1. monoclinic MgAg2SiSe3S in Cm, No. 8: DFT-r2SCAN (remark: the crystal is unstable) reaction energy ΔE_rxn for decomposition releasing Se(s) 0.11 eV per Se atom